Computed values

## InGa2Sb3 (space group P3m1)
PET-OMAD-S+D3(BJ) (machine-learned potential) results
lowest zone-center optical phonon frequency (negative if imaginary): 29.87 cm-1

## SnSiGe2 (space group P-4m2)
DFT-r2SCAN results
lowest zone-center optical phonon frequency (negative if imaginary): 74.90 cm-1

## Pt3Ni3Ge2Si (space group Pm)
PET-OMat-S (machine-learned potential) results
lowest zone-center optical phonon frequency (negative if imaginary): 66.80 cm-1

## SnHfS4 (space group P-3m1), on the lattice of SnPtS4
PBE+D3(BJ) results
lowest zone-center optical phonon frequency (negative if imaginary): 43.56 cm-1

## AuAgPb2 (space group Fm-3m)
DFT-PBEsol results
lowest zone-center optical phonon frequency (negative if imaginary): 52.53 cm-1

## CsAu3AsCl (space group P3m1)
DFT-PBE results
lowest zone-center optical phonon frequency (negative if imaginary): 10.74 cm-1

## TiSiO4 (titanium orthosilicate) (space group Cmmm), +0.5% biaxial strain in the (001) plane
DFT-PBE results
lowest zone-center optical phonon frequency (negative if imaginary): -62.54 cm-1

## InAs (indium arsenide), +0.75% uniaxial strain along [111]
PET-OMat-S+D3(BJ) (machine-learned potential) results
lowest zone-center optical phonon frequency (negative if imaginary): 206.9 cm-1

## ZrGeO4 (zirconium germanate) (space group I-4m2), +4.5% biaxial strain in the (110) plane, other dimensions held
DFT (LDA) results
lowest zone-center optical phonon frequency (negative if imaginary): 131.1 cm-1
one-third of the trace of the high-frequency dielectric tensor: 4.619
polarization-averaged long-wavelength refractive index: 2.149

## alpha-aluminum hydride, -2.4% biaxial strain in the (0001) plane
DFT (LDA) results
lowest zone-center optical phonon frequency (negative if imaginary): 269.1 cm-1

## In2GaP3 (space group Imm2)
SevenNet-0 (machine-learned potential) results
lowest zone-center optical phonon frequency (negative if imaginary): 71.40 cm-1

## 2H-SiGe, +2.4% biaxial strain in the (11-20) plane, other dimensions held
GFN1-xTB (tight binding) results
lowest zone-center optical phonon frequency (negative if imaginary): 67.72 cm-1